## ordered Al₁.₅Ga₀.₅O₃ (Cm)
GGA-PBE results
energy of mixing from Al2O3 and Ga2O3 in the C2/m structure: 2.416 meV/atom

## monoclinic AlGaO3 (C2/m)
revPBE+D3 results
energy of mixing from Al2O3 and Ga2O3 in the C2/m structure: -14.82 meV/atom